First-principles data

- a shorted capacitor of wurtzite Al0.67Sc0.33N (0001) between W(110) electrodes, 8 cation planes thick, ordered alloy with zigzag chains of the rarer cation, bcc W strained to fit the film, abrupt single-domain model, with 1 N added for each outermost cation at its top interface, polarized away from the top interface, planes counted from the interface that the polarization points away from: r2SCAN+rVV10 (remark: not checked against measurements; an electrode reconstructed) DOS at the Fermi level in cation layer 7 0.0089 per eV per cation, DOS at the Fermi level in cation layer 8 0.038 per eV per cation
- short-circuited TiN(111)/wz-Al0.67Sc0.33N(0001)/TiN(111) heterostructure with each electrode terminated by its Ti plane, 8 cation planes thick, ordered alloy with zigzag chains of the rarer cation, rock-salt TiN strained to fit the film, abrupt single-domain model, with Ru in place of the metal of the electrode's first plane at its top interface, polarized away from the top interface, planes counted from the interface that the polarization points away from: r2SCAN+rVV10 (remark: not checked against measurements; the electrode is strained by up to 5.6%; an electrode reconstructed) DOS at the Fermi level in cation layer 7 0.010 per eV per cation, DOS at the Fermi level in cation layer 8 0.042 per eV per cation
- (001)-oriented polar orthorhombic ZrO2 (space group Pca2_1) between short-circuited (110)-oriented molybdenum electrodes, 8 cation planes thick, bcc Mo strained to fit the film, abrupt single-domain model, polarization counted from cubic fluorite, with 1/2 H added for each outermost cation at its top interface, polarized toward the top interface, planes counted from the interface that the polarization points away from: r2SCAN+rVV10 (remark: not checked against measurements) DOS at the Fermi level in cation layer 7 0.0081 per eV per cation, DOS at the Fermi level in cation layer 8 0.15 per eV per cation
- a shorted capacitor of tetragonal (P4mm) PbZr0.5Ti0.5O3 (001) between LaO-ended LaNiO3(001) electrodes, 17 cation planes thick, ending in (Zr,Ti)O2, ordered alloy, cubic perovskite LaNiO3 strained to fit the film, abrupt single-domain model, planes counted from the interface that the polarization points away from: r2SCAN+rVV10 (remark: not checked against measurements; the electrode is strained by up to 5.1%) DOS at the Fermi level in cation layer 7 4.3e-06 per eV per cation, DOS at the Fermi level in cation layer 8 6.9e-08 per eV per cation, DOS at the Fermi level in cation layer 9 1.7e-06 per eV per cation, DOS at the Fermi level in cation layer 10 3.4e-07 per eV per cation, DOS at the Fermi level in cation layer 11 1.8e-05 per eV per cation, DOS at the Fermi level in cation layer 12 1.1e-05 per eV per cation
- short-circuited metal-insulator-metal stack (metal: Cu(111), insulator: wurtzite Al0.86B0.14N(0001)), 8-cation-layer monodomain film, minority cations ordered in zigzag chains, sharp interfaces, fcc Cu electrodes strained to the film lattice, layer index increasing in the direction of the polarization: r2SCAN+rVV10 (remark: not checked against measurements; the electrode is strained by up to 6.1%) DOS at the Fermi level in cation layer 7 0.0041 per eV per cation, DOS at the Fermi level in cation layer 8 0.027 per eV per cation
- (001)-oriented polar orthorhombic Hf0.5Zr0.5O2 (space group Pca2_1) between short-circuited (110)-oriented tungsten electrodes, 8 cation planes thick, ordered alloy, bcc W strained to fit the film, single domain, polarization counted from cubic fluorite, with Sn in place of all the outermost cations at its top interface, polarized away from the top interface, planes counted from the interface that the polarization points away from: r2SCAN+rVV10 (remark: not checked against measurements; an interface reacted) DOS at the Fermi level in cation layer 7 0.0087 per eV per cation, DOS at the Fermi level in cation layer 8 0.21 per eV per cation
- WZ Ga0.67Sc0.33N(0001) between B-terminated TiB2(0001) plates with no voltage across them, 8 cation planes thick, ordered alloy with zigzag chains of the rarer cation, AlB2-type TiB2 strained to fit the film, single domain, planes counted from the interface that the polarization points away from: r2SCAN+rVV10 (remark: not checked against measurements; the electrode is strained by up to 5.3%; an electrode reconstructed; an interface reacted) DOS at the Fermi level in cation layer 7 0.019 per eV per cation, DOS at the Fermi level in cation layer 8 0.056 per eV per cation
- (001)-oriented polar orthorhombic Hf0.5Zr0.5O2 (space group Pca2_1) between short-circuited titanium-terminated TiN(111) electrodes, 8 cation planes thick, ordered alloy, rock-salt TiN strained to fit the film, abrupt single-domain model, polarization counted from cubic fluorite, with Ta in place of the metal of the electrode's first plane at its top interface, polarized away from the top interface, planes counted from the interface that the polarization points away from: r2SCAN+rVV10 (remark: not checked against measurements; the film became distorted at an interface) DOS at the Fermi level in cation layer 7 0.061 per eV per cation, DOS at the Fermi level in cation layer 8 0.32 per eV per cation